r²SCAN+rVV10 gives Ba2SbI in R-3m a density of 4.81 g/cm³, an E_hull (compound itself excluded from the hull) of -26 meV/atom and a crystal binding energy relative to isolated atoms of 3.85 eV atom⁻¹.

DFT (r2SCAN) gives chalcopyrite AgGaS2 in I-42d a density of 4.66 g/cm³, an E_hull (compound itself excluded from the hull) of -71 meV/atom and a crystal binding energy relative to isolated atoms of 3.54 eV atom⁻¹. When AgGaS2 (I-42d) is measured, the density is 4.702 g/cm³ (298 K).